We ran r2SCAN+rVV10 on a pseudomorphic Cu film on fcc Co(110) (3 monolayers) and found that its Φ is 4.51 eV, its nearest-neighbour distance between first-layer atoms and substrate Co atoms is 2.50 angstrom, its q$_{Bader}$ per atom (first layer) is -0.05 e, its surface-layer spin moment per atom, magnitude, from Hirshfeld analysis is 0.04 Bohr magnetons and its d-band center of the top layer relative to the Fermi level is -2.39 eV.
When a freestanding (111) thin film (t = 0.62 nm) of copper (Cu) [Fm$\bar{3}$m] (3 atomic layers thick, top surface covered by an ordered fluorine overlayer at 9 atoms nm⁻²) is calculated with PBEsol on rescaled r2SCAN geometries (remark: this method missed its lab check on elements' work functions), the WF (avg. of top and bottom faces) is 5.75 eV.
When Ru(0001) slab with a CH$_3$ adsorbate layer (A = 1.02 nm²) is calculated with rev-vdW-DF2, the electron work function at a surface coverage of 8.8 nm⁻² is 4.29 eV, the mean Bader charge per adsorbate at 8.8 per nm² is -0.28 e, the electron work function at a surface coverage of 9.8 nm⁻² is 4.33 eV, the mean Bader charge per adsorbate at 9.8 per nm² is -0.27 e, the electron work function at a surface coverage of 11.8 nm⁻² is 4.28 eV and the mean Bader charge per adsorbate at 11.8 per nm² is -0.26 e.
When Al(110) slab, initially bare, with O surface coverage of 2.2 atoms per square nanometre (cell area 0.90 nm²) is calculated with RPBE//r2SCAN+rVV10 (remark: r2SCAN+rVV10 missed its lab check on level shifts), the Φ is 3.92 eV and the work function change relative to the unmodified surface is -0.11 eV.